First-principles data

Task: estimate the GGA-PBE result for ZrSi2N4 (space group Pm).
Answer: shortest center-to-vertex distance in the Si coordination polyhedron 1.708 Å and longest Si bond length in the first coordination shell 1.855 Å

Q: What does GGA-PBEsol give for Sn4Ge3Si5 (space group Cm)?
A: The shortest center-to-vertex distance in the Si coordination polyhedron is 2.412 Å and the longest Si bond length in the first coordination shell is 2.638 Å.